Calculated properties

[DFT-PBEsol] VCr4Al(101) (P4/mmm), 5.5 Å slab: mean NN distance = 2.286 Å, distance between the top and bottom atomic planes of the slab = 4.078 Å, minimum nearest-neighbour distance = 2.158 Å
[LDA+U] Cs2CuMnI2Cl4 (Fmmm) (remark: doubtful: it includes the strain energy of another functional's geometry): energy relative to the composition-weighted average of Cs2CuMnCl6 and Cs2CuMnI6 in their I4/mmm forms = 28.95 meV atom⁻¹
[DFT (r2SCAN)] InGa2Al4P7 (Imm2), point defect In_P^0 (site 7 of 7), supercell of 28 atoms: mean radial displacement of the defect's first coordination shell (positive outward) = 0.188 Å, maximum host-atom displacement = 0.234 Å
[DFT (r2SCAN)] Mg3SeS2 (Pm): volume = 24 A^3/atom
[PET-MAD-S 1.6 (machine-learned potential)] ZrTiTa12W2 (Fm-3): enthalpy of formation = 0.1 eV/atom
[r2SCAN+SOC] Ba2CuGa7 (P4mm), point defect V_Ba^0 (next to 4 Cu and 12 Ga), supercell of 30 atoms: density of states within about 0.4 eV of the Fermi energy = 0.372 states/eV per atom
[hybrid DFT (HSE06)] Sc5Rh4Sn(110) (P4/mmm), 6.7 Å slab: density of states within about 0.2 eV of the Fermi energy = 0.482 states/eV per atom
[hybrid DFT (HSE06)] MnCoPdAu6 (Cm): enthalpy of formation = -0.2 eV/atom